{"compound": "WSe2", "system": "sheet", "method": "DFT (r2SCAN)", "electron affinity χ [eV]": 3.69}
{"compound": "nickel chloride", "system": "2D sheet, in the ZnCl2 lattice", "method": "hybrid DFT (HSE06)", "electron affinity χ [eV]": 3.99}
{"compound": "WMoTe4", "system": "sheet, +1% biaxial strain in its plane", "method": "DFT (PBEsol)", "electron affinity χ [eV]": 3.79}
{"compound": "WSSe", "system": "2D sheet", "method": "DFT-LDA", "electron affinity χ [eV]": 4.08}
{"compound": "titanium diselenide", "system": "2D sheet, in the HfSe2 lattice", "method": "hybrid DFT (HSE06)", "electron affinity χ [eV]": 5.10}
{"compound": "zirconium molybdate", "system": "2D sheet, +0.5% equibiaxial in-plane strain", "method": "DFT (r2SCAN)", "electron affinity χ [eV]": 5.48}
{"compound": "indium monoselenide", "system": "2D sheet", "method": "DFT (r2SCAN)", "electron affinity χ [eV]": 4.39}
{"compound": "platinum diselenide", "system": "2D sheet", "method": "DFT-LDA", "electron affinity χ [eV]": 4.56}
{"compound": "InBi2SbTe6", "system": "2D sheet, +2% equibiaxial in-plane strain", "method": "hybrid DFT (HSE06)", "remark": "doubtful", "electron affinity χ [eV]": 4.56}
{"compound": "Zn2NBr", "system": "2D sheet", "method": "LAK", "electron affinity χ [eV]": 3.39}
{"compound": "zirconium nitride chloride", "system": "2D sheet, +2.4% equibiaxial in-plane strain", "method": "DFT (r2SCAN)", "electron affinity χ [eV]": 4.83}
{"compound": "ZrAsBr", "system": "2D sheet", "method": "DFT (PBEsol)", "remark": "doubtful", "electron affinity χ [eV]": 4.43}
{"compound": "HfSnO3", "system": "2D sheet", "method": "DFT (PBEsol)", "electron affinity χ [eV]": 2.06}
{"compound": "palladium ditelluride", "system": "2D sheet, -1% equibiaxial in-plane strain", "method": "DFT (r2SCAN)", "electron affinity χ [eV]": 3.83}
{"compound": "ordered Cd0.25Mg0.75O", "system": "2D sheet", "method": "DFT (PBEsol)", "remark": "doubtful", "electron affinity χ [eV]": 3.13}
{"compound": "tungsten disulfide", "system": "2D sheet, uniaxial Δa/a0 = +1% at fixed transverse dimensions, with a the shortest lattice vector", "method": "hybrid DFT (HSE06)", "electron affinity χ [eV]": 3.90}
{"compound": "ZrHfP2Cl2", "system": "sheet", "method": "DFT (PBEsol)", "remark": "doubtful", "electron affinity χ [eV]": 4.62}
{"compound": "ordered Zr0.5Ti0.5S3", "system": "2D sheet, +3% equibiaxial in-plane strain", "method": "DFT (PBE)", "remark": "doubtful", "electron affinity χ [eV]": 5.05}
{"compound": "WMoSe4", "system": "sheet, +1% biaxial strain in its plane", "method": "DFT (PBE)", "electron affinity χ [eV]": 3.91}
{"compound": "Sc2SnTe4", "system": "2D sheet", "method": "DFT (PBEsol)", "electron affinity χ [eV]": 4.59}
{"compound": "MnP2GeSe6", "system": "2D sheet", "method": "DFT (PBEsol)", "electron affinity χ [eV]": 4.44}
{"compound": "PTeAsSe2", "system": "2D sheet", "method": "hybrid DFT (HSE06)", "remark": "doubtful: the step to a band edge, which was taken from another method's bands, may not hold here", "electron affinity χ [eV]": 4.53}
{"compound": "As4S3Se3", "system": "sheet, -1% biaxial strain in its plane", "method": "DFT (PBE)", "remark": "doubtful", "electron affinity χ [eV]": 4.23}
{"compound": "BiSb5Se3Te6", "system": "sheet", "method": "PBE0@PBE", "electron affinity χ [eV]": 3.91}
{"compound": "BiSnSbTe4", "system": "2D sheet, +2% equibiaxial in-plane strain", "method": "HSE06@PBE", "electron affinity χ [eV]": 4.38}
{"compound": "Cd3ZnCl8", "system": "sheet", "method": "DFT-LDA", "electron affinity χ [eV]": 3.90}
{"compound": "ordered Mg0.5Hg0.5Cl2", "system": "2D sheet", "method": "PBE+D3", "electron affinity χ [eV]": 4.83}
{"compound": "NbOBrI", "system": "2D sheet, +1.5% equibiaxial in-plane strain", "method": "PBE0@PBE", "electron affinity χ [eV]": 3.80}
{"compound": "Bi2SeTe2", "system": "2D sheet", "method": "hybrid DFT (HSE06)", "remark": "doubtful", "electron affinity χ [eV]": 4.67}
{"compound": "ordered GeSe0.5Te0.5", "system": "2D sheet", "method": "HSE03", "electron affinity χ [eV]": 3.59}
{"compound": "ordered CrI0.5Br2.5", "system": "2D sheet, +1% equibiaxial in-plane strain", "method": "DFT (PBE)", "remark": "doubtful", "electron affinity χ [eV]": 4.50}
{"compound": "CrWO6", "system": "2D sheet, +3% equibiaxial in-plane strain", "method": "revTPSS", "remark": "doubtful", "electron affinity χ [eV]": 8.15}